First-principles data

Within HSE03, an ultrathin sheet of In6Ga2Se5S3 (remark: doubtful: it includes the strain energy of another functional's geometry) is found to have an alloy formation energy referenced to the corresponding In8Se5S3 and Ga8Se5S3 sheets of 14.35 meV atom⁻¹.